First-principles data

At the Boltzmann equation in r2SCAN+U level, ZrVO4 (space group No. 13) (remark: without scattering by spins) shows a κL,max/κL,min at 300 K from the r²SCAN+U phonon BTE of 1.74, a smallest principal value of the lattice thermal conductivity tensor at 300 K from the Boltzmann transport equation with r²SCAN+U of 6.12 W/(m·K) and an average lattice thermal conductivity at 300 K (r2SCAN+U) of 8.71 W/(m·K). According to Boltzmann equation in r2SCAN+U, ZnV4(PO4)6 (space group No. 2) (remark: without scattering by spins) has a κL,max/κL,min at 300 K from the r²SCAN+U phonon BTE of 1.40, a smallest principal value of the lattice thermal conductivity tensor at 300 K from the Boltzmann transport equation with r²SCAN+U of 2.19 W/(m·K) and an average lattice thermal conductivity at 300 K (r2SCAN+U) of 2.67 W/(m·K). At the Boltzmann equation in r2SCAN+U level, Cr2O(PO4) (space group C2/c) (remark: without scattering by spins) shows a κL,max/κL,min at 300 K from the r²SCAN+U phonon BTE of 1.86, a smallest principal value of the lattice thermal conductivity tensor at 300 K from the Boltzmann transport equation with r²SCAN+U of 5.13 W/(m·K) and an average lattice thermal conductivity at 300 K (r2SCAN+U) of 6.79 W/(m·K). According to Boltzmann equation in r2SCAN+U, SrCuF4 (space group No. 140) (remark: without scattering by spins) has a κL,max/κL,min at 300 K from the r²SCAN+U phonon BTE of 1.02, a smallest principal value of the lattice thermal conductivity tensor at 300 K from the Boltzmann transport equation with r²SCAN+U of 3.28 W/(m·K) and an average lattice thermal conductivity at 300 K (r2SCAN+U) of 3.30 W/(m·K). At the Boltzmann equation in r2SCAN+U level, NiTeO4 (space group No. 14) (remark: without scattering by spins) shows a κL,max/κL,min at 300 K from the r²SCAN+U phonon BTE of 1.63, a smallest principal value of the lattice thermal conductivity tensor at 300 K from the Boltzmann transport equation with r²SCAN+U of 15.82 W/(m·K) and an average lattice thermal conductivity at 300 K (r2SCAN+U) of 19.5 W/(m·K). According to Boltzmann equation in r2SCAN+U, MgMo2O5 (space group Cmcm) (remark: without scattering by spins) has a κL,max/κL,min at 300 K from the r²SCAN+U phonon BTE of 1.27, a smallest principal value of the lattice thermal conductivity tensor at 300 K from the Boltzmann transport equation with r²SCAN+U of 6.06 W/(m·K) and a κl,avg (300 K, phonon BTE, r2SCAN+U) of 6.84 W/(m·K). At the Boltzmann equation in r2SCAN+U level, Cr5(PO4)4 (space group No. 2) (remark: without scattering by spins) shows a κL,max/κL,min at 300 K from the r²SCAN+U phonon BTE of 1.40, a smallest principal value of the lattice thermal conductivity tensor at 300 K from the Boltzmann transport equation with r²SCAN+U of 2.94 W/(m·K) and an average lattice thermal conductivity at 300 K (r2SCAN+U) of 3.60 W/(m·K). At the Boltzmann equation in r2SCAN+U level, Sr2Mn2O5 (space group No. 55) (remark: without scattering by spins) shows a κL,max/κL,min at 300 K from the r²SCAN+U phonon BTE of 1.52, a smallest principal value of the lattice thermal conductivity tensor at 300 K from the Boltzmann transport equation with r²SCAN+U of 4.18 W/(m·K), a κl,avg (300 K, phonon BTE, r2SCAN+U) of 5.02 W/(m·K) and a r2SCAN+U direction-averaged lattice thermal conductivity κL for 20 nm grains at 300 K of 2.78 W/(m·K).